DFT results

Q: What does RPBE give for diffusion of the interstitial C along the coincidence interface of B20 CoSi(001) with Ti-terminated TiN(111) (6:15 heterointerface supercell, azimuthal angle 0°, misfit strain of 1.5% and -2.4% accommodated in TiN) (remark: the same calculation in r2SCAN missed its lab check; an idealized interface; not relaxed in its magnetic state; the interface was relaxed in a higher electronic state)?
A: The defect formation energy at the boundary minus that of the same defect in bulk CoSi is -3.65 eV.